Computed values

We ran WC on BaAgAuSiTe3Se (P1) (remark: doubtful: it includes the strain energy of another functional's geometry) and found that its E_form is -0.5 eV atom⁻¹. We ran r2SCAN on InNi4La2Si3 (P-4m2) (-3% uniaxial strain along [100]) and found that its computed band gap is 0.0 eV.